First-principles data

Q: What does r2SCAN+rVV10 give for a Cl atom (bonded to Mo) of intact adsorbed MoOCl4 on distorted form of the adsorbate-free c-TaN(100) surface (0.65 nm⁻² coverage) (remark: the thin slab distorts; the surface is metastable, as it has a lower form; partly dissociated, with a bond stretched by over 18%; at best metastable, as a reacted form is lower)?
A: The internuclear distance of the chlorine-molybdenum bond is 2.38 Å and the vertical distance above the highest heavy atom of the adsorbate-free surface is 3.9 Å.

Q: What does r2SCAN+rVV10 give for a Cl atom (bonded to Mo) of intact adsorbed MoCl5 on clean Rh(111) surface (1.01 nm⁻² coverage) (remark: includes a rearrangement of the slab)?
A: The internuclear distance of the chlorine-molybdenum bond is 2.33 Å and the vertical distance above the highest heavy atom of the adsorbate-free surface is 4.5 Å.